We ran rev-vdW-DF2 on the band of the O-H stretch of hydrogen-bonded OH bonded to Si (mixed with the O-H stretch of weakly hydrogen-bonded OH bonded to Si; the higher in wavenumber of 2 such; one mode per cell) at the reacting site before the step O-H* + O-Si(nPr)Cl2* → (O)2Si(nPr)Cl* + HCl (earlier: Si(nPr)Cl3 binds at O-H and loses Cl as HCl) on amorphous SiO$_2$ surface carrying 4.1 × 10¹⁴ OH/cm² (1.5 nm² cell) (remark: one small patch, and a learned potential made the glass) and found that its mean length of the stretching bonds is 0.978 Å.
When the band of the C-C stretch of CH3 bonded to C (mixed with the C-C stretch of C bonded to three C and Ru; the lower in wavenumber of 2 such; one mode per cell) at the reacting site after the step Ru(dmbd)(CO)3 → Ru(dmbd)(CO)2* + CO (dmbd = 2,3-dimethylbutadiene) on β-phase Si$_3$N$_4$ (0001) surface with areal densities of 6.0 NH$_2$/nm² and 6.0 NH/nm² (1.5 nm² cell) is calculated with rev-vdW-DF2 (remark: the product may have lower forms), the mean length of the stretching bonds is 1.503 Å.
We ran r2SCAN+rVV10 on the band of the antisymmetric Ir-O stretch of O bonded to three Ir (2 modes per cell) at the reacting site after the step RuO4 → RuO3* + O* on Ir(111) (clean) (1.0 nm² cell) (remark: the product may have lower forms) and found that its mean length of the stretching bonds is 2.043 Å and its Cartesian force constant between the bond's two atoms (along the bond) is 8.1 eV/Å².
When the band of the Si-H stretch of SiH2 bonded to N and O (the higher in wavenumber of 2 such; one mode per cell) at the reacting site before the step O-SiH2(NHtBu)* + H2O → O-SiH2(OH)* + tBuNH2 (earlier: SiH2(NHtBu)2 binds at O-H and loses NHtBu as tBuNH2) on amorphous InGaZnO$_4$ surface carrying 6.9 × 10¹⁴ OH/cm² (1.2 nm² cell) is calculated with DFT (PBEsol) (remark: one small patch, and a learned potential made the glass), the mean length of the stretching bonds is 1.492 Å.
We ran r2SCAN+rVV10 on the band of the antisymmetric Ge-Si stretch of SiH bonded to two Ge and Si (mixed with the motion of the slab's own bonds; one mode per cell) at the reacting site after the step SiH2* → SiH* + H* (bridging neighbouring atoms of two dimers in one row (Ge and Ge)) on otherwise unpassivated Si(001)-2×1 surface (2.4 nm² cell) (remark: the product may have lower forms) and found that its mean length of the stretching bonds is 2.394 Å, its Cartesian force constant between the bond's two atoms (along the bond) is 6.7 eV/Å² and its share of the named motion in the band is 57 %.